DFT results

Calculations on the point defect V<sub>P</sub><sup>×</sup> in MnMoP<sub>2</sub> in P6<sub>3</sub>/mmc (32-atom cell) with PBEsol+DMFT yield a max. long-lived d moment (PM state) of 2.113 μB and a largest instantaneous d-shell magnetic moment of 2.623 μB.